Computed values

When the band of the Si-O stretch of OH bonded to Si (mixed with the motion of the slab's own bonds; the higher in wavenumber of 2 such; one mode per cell) at the reacting site before the step O-Hf(C5H5)(NMe2)2* → O-HfH(C5H5)(NMe2)* + MeN=CH2 (earlier: HfCp(NMe2)3 binds at O-H and loses NMe2 as HNMe2) on α-cristobalite SiO2(101) with 4.9 single silanols per nm² (1.6 nm² cell) is calculated with rev-vdW-DF2 (remark: such values missed their lab check in r2SCAN+rVV10), the band position (harmonic approximation) is 946 cm⁻¹.

We ran RPBE//rev-vdW-DF2 on the Mo2N(001) slab (β phase, Mo/N termination) with Mo(NH2)(CO)3 adsorbed (remark: the same calculation in rev-vdW-DF2 missed its lab check) and found that its formation energy E_f with respect to solid molybdenum and gaseous CH4, H2O, NH3 and H2 is 4.94 eV.

When the Si2H6(a) + Cl(a) → SiH3SiH2(a) + HCl(a) step on the Si termination of TiSi(210) (axis lengths b < c < a) is calculated with harmonic transition-state theory on rev-vdW-DF2 (remark: this method missed its lab check on barriers; the barrier may be too low, as DFT didn't follow the whole path; the barrier may be far too high, as the path may not begin at the reactant's lowest pose), the log10 of the reverse reaction rate per site in s⁻¹ at unit coverages and 300 °C is 2.9.

When the decomposition of chemisorbed or physisorbed AlCl2 to surface-bound AlCl and Cl on Al/Ir-terminated IrAl(110) is calculated with r2SCAN+rVV10//rev-vdW-DF2 (remark: the same calculation in rev-vdW-DF2 missed its lab check), the activation energy from the adsorbed reactant is 0.22 eV.